| Formula | Space group | System | Functional | Remark | Result |
|---|---|---|---|---|---|
| TiRhCu$_4$ | F-43m | - | HISS | - | volume 12.6 Å³/atom |
| ordered SnS$_{0.5}$Se$_{0.5}$Te | Pm, monoclinic | - | r2SCAN+D3(BJ) | - | energy of formation -0.27 eV/atom |
| InGa$_2$P$_3$ | I-4m2 | at 8 GPa | CAM-B3LYP | - | theoretical band gap 4.66 eV |
| ZrAgSi | P-6m2 | - | PET-OMAD-S (machine-learned potential) | - | shear modulus (Hill average) 61.72 GPa; Young's modulus (Hill average) 160.5 GPa; elastic constant C11 233.0 GPa; elastic constant C12 112.8 GPa; elastic constant C13 103.1 GPa; elastic constant C33 144.4 GPa |
| Ga$_4$AlBN$_6$ | R3 | +2% axial strain in the [0001] direction | r²SCAN | - | volume 10.3 Å³/atom |
| Sc$_3$ZnN | P6$_3$/m | - | revTPSS | - | density of states within about 0.2 eV of the Fermi level 0.474 states/eV per atom |
| ZnPb$_2$Br$_5$Cl | Cm | - | r2SCAN+D3(BJ) | doubtful: it includes the strain energy of another functional's geometry | energy of formation -1.23 eV/atom |
| rhombohedral Bi2Te3 | R-3m | -3.6% uniaxial strain along [1-100] | GFN1-xTB (tight binding) | - | energy relative to the unstrained cell 3.253 meV/atom; uniaxial stress, positive in tension -0.893 GPa |